Computed values

formula & case & functional & remark & quadrupole coupling C_Q of ¹⁷O [MHz] \\
\hline
a-InGaZnO$_{4}$ (cooling rate 3 K/ps) & O atom (bonded to 1 In, 1 Ga and 2 Zn; 3.09 Å from the defect) at an O vacancy holding two H (charge 0; as two H on metals; the missing O was bonded to 1 In, 1 Ga and 2 Zn; nearest metals Ga at 1.9 Å, Zn at 2.2 Å, In at 2.4 Å, Zn at 2.5 Å and Ga at 3.5 Å) & LAK on r2SCAN geometries & such values missed their lab check; a learned potential made the glass & 2.34 \\